## Ti3PdPt2Ge3 (P3m1)
r²SCAN+rVV10 results
mass density: 9.15 g/cm³
formation energy ΔEcp relative to the most competing phases: 28 meV/atom
E_coh: 5.71 eV atom⁻¹